First-principles data

| compound | symmetry | case | theory | remark | result |
|---|---|---|---|---|---|
| KBrF4 | I4/mcm | (213) surface | r2SCAN+rVV10 | - | specific surface energy 0.36 J m-2 |
| FeAs<sub>2</sub>O<sub>6</sub> | P-31m, trigonal | - | hybrid DFT (HSE06) | - | calculated band gap E<sub>g</sub> 2.40 eV |
| YFe<sub>2</sub>Ge<sub>2</sub> | I4/mmm, tetragonal | - | DFT (r2SCAN) | - | average volume per atom 16.7 A^3/atom |
| Li3VS4 | P-43m | - | DFT (r2SCAN) | - | mass density 1.59 g/cm³; energy above the lowest-energy combination of other phases -6 meV atom⁻¹; cohesive energy per atom 3.91 eV/atom |
| YZrN<sub>2</sub> | R-3m, rhombohedral | - | DFT (PBEsol) | - | smallest principal value of the phonon-limited resistivity tensor at 300 K 11.23 μΩ cm; resistivity anisotropy ρ<sub>max</sub>/ρ<sub>min</sub> 1.12; electron-phonon resistivity at 77 K in the Ziman approximation 0.67 μΩ cm; temperature coefficient of the phonon-limited resistivity at 300 K 0.475 % per K; Drude relaxation time at 300 K 10.5 fs; ħω_p (PBEsol) 6.21 eV |
| ScSnH | P-6m2 | - | Boltzmann equation in r2SCAN | without scattering by electrons; metallic, and in good metals electrons carry most of the heat; the lattice part leaves out scattering by electrons, so may be too high | lattice thermal conductivity anisotropy κ<sub>max</sub>/κ<sub>min</sub> at 300 K (r2SCAN) 1.17; lowest directional κ<sub>L</sub> at 300 K (r2SCAN) 6.59 W/m·K; directionally averaged lattice thermal conductivity κ<sub>L</sub> at 300 K from the r2SCAN phonon BTE 7.33 W/m·K |
| Sr<sub>4</sub>Nb<sub>2</sub>O<sub>9</sub> | P6<sub>3</sub>/m, hexagonal | - | hybrid DFT (HSE06) | - | calculated lowest direct bandgap 5.64 eV; mass density 4.81 g/cm³; energy above the lowest-energy combination of other phases -21 meV atom⁻¹ |
| thorium oxide selenide (ThOSe) | P4/nmm, tetragonal | - | DFT (r2SCAN) | - | largest eigenvalue of κ<sub>lat</sub> (r2SCAN, phonon BTE, T = 300 K) 8.67 W/m·K |
| strontium thioaluminate (SrAl<sub>2</sub>S<sub>4</sub>) | Cccm, orthorhombic | - | DFT (r2SCAN) | - | magnetic moment 0.00 μ_B/atom |
| Ag<sub>2</sub>BeGeSe<sub>4</sub> | I-4, tetragonal | - | DFT (r2SCAN) | - | average volume per atom 23.0 A^3/atom |
| chromium antimonate (CrSbO<sub>4</sub>) | Cmmm, orthorhombic | temperature: 300, mass of: Sb, mass: 52.0 | Boltzmann equation in r2SCAN+U, with Sb's mass set to 52 | without scattering by spins | r2SCAN+U Boltzmann-transport lattice thermal conductivity κ<sub>lat</sub> at 300 K, averaged over x, y and z, with the mass of one element artificially changed 58.93 W/m·K; lattice thermal conductivity along the most conductive direction at 300 K from the Boltzmann transport equation (r2SCAN+U, atomic mass of one element changed) 83.08 W/m·K; lowest directional κ<sub>L</sub> at 300 K (r2SCAN+U, phonon BTE, one element's mass altered) 40.59 W/m·K; κ<sub>L</sub>,max/κ<sub>L</sub>,min at 300 K with the mass of one element modified (r²SCAN+U, BTE) 2.05; r2SCAN+U BTE mean phonon thermal conductivity κ<sub>ph</sub> at 300 K with no isotope disorder and the mass of one element substituted 59.67 W/m·K; a-axis lattice thermal conductivity at 300 K (BTE, r2SCAN+U, atomic mass of one element modified) 53.12 W/m·K |
| calcium dicarbide (CaC<sub>2</sub>) | I4/mmm, tetragonal | - | Boltzmann equation in r2SCAN | - | mean fractional phonon linewidth at T = 300 K from r²SCAN Boltzmann transport calculations 54.88 % |
| Ta<sub>4</sub>CoC<sub>2</sub> | P6<sub>3</sub>/mmc, hexagonal | - | DFT (r2SCAN) | - | E<sub>form</sub> -0.48 eV/atom |
| TaNi<sub>4</sub>Al<sub>3</sub> | Im-3m, cubic | - | DFT (r2SCAN) | - | magnetic moment 0.00 μ_B/atom |
| lead-tin yellow type I (Pb<sub>2</sub>SnO<sub>4</sub>) | P4<sub>2</sub>/mbc, tetragonal | - | derived from AMSET without the carriers' screening of phonons (r2SCAN's bands fitted to HSE06's, with spin-orbit coupling), and from the phonons' Boltzmann equation (r2SCAN) | - | dimensionless figure of merit at 900 K, optimised over electron concentration, with the phonon thermal conductivity scaled from 300 K 0.2005 |
| NaV<sub>2</sub>O<sub>4</sub> | Pmmn, orthorhombic | - | hybrid DFT (HSE06) | - | calculated lowest direct bandgap 1.75 eV; mass density 3.75 g/cm³; energy above the lowest-energy combination of other phases 43 meV atom⁻¹ |